Compound & Case & Theory & Remark & Result \\
\hline
gaseous WCp(CO)2(NO) & name: dicarbonyl(cyclopentadienyl)(nitrosyl)tungsten & r²SCAN-D4//ωB97X-D3(BJ) & not checked against measurements & vertical ionization energy 7.81 eV; IE_ad 7.73 eV; vertical first electron affinity 0.31 eV; adiabatic electron affinity E$_{ea}$ 0.86 eV; vertical detachment energy of the anion 1.39 eV \\
gaseous CoMe(CO)3 & name: tricarbonyl(methyl)cobalt & PBE0-D3(BJ)//ωB97X-D3(BJ) & not checked against measurements; the double hybrid and the other functionals disagree; a ground state's spin is unsure & vertical ionization energy 7.59 eV; IE_ad 7.30 eV; vertical first electron affinity 0.96 eV; adiabatic electron affinity E$_{ea}$ 1.64 eV \\
gaseous Hdmae & name: 2-dimethylaminoethanol & CCSD(T)//ωB97X-D3(BJ) & - & vertical ionization energy 8.89 eV; IE_ad 7.69 eV \\
gaseous SiH3(OSiMe3) & name: (trimethylsiloxy)silane & ωB97M-V//ωB97X-D3(BJ) & not checked against measurements & vertical ionization energy 10.24 eV; IE_ad 9.33 eV \\
gaseous AlCl2(NMe3) & name: dichloro(trimethylamine)aluminium & ωB97M-V//ωB97X-D3(BJ) & not checked against measurements & vertical ionization energy 6.84 eV; IE_ad 5.65 eV; vertical first electron affinity 0.59 eV; adiabatic electron affinity E$_{ea}$ 1.44 eV; vertical detachment energy of the anion 2.36 eV \\
gaseous SiF(OMe) & name: fluoro(methoxo)silicon & ωB97M-V//ωB97X-D3(BJ) & not checked against measurements & vertical ionization energy 10.20 eV; IE_ad 9.56 eV \\
gaseous SnF4(NH3) & name: amminetetrafluorotin & PBE0-D3(BJ)//ωB97X-D3(BJ) & not checked against measurements & vertical ionization energy 12.87 eV; adiabatic ionization energy (cation is a weakly bound complex of fragments) 10.60 eV; vertical first electron affinity 0.62 eV; adiabatic electron affinity E$_{ea}$ 1.48 eV; vertical detachment energy of the anion 2.96 eV \\
gaseous TaH & name: tantalum monohydride & PBE0-D3(BJ)//ωB97X-D3(BJ) & not checked against measurements; includes a large, rough spin-orbit shift; a ground state's spin is unsure & vertical ionization energy 7.09 eV; IE_ad 7.09 eV \\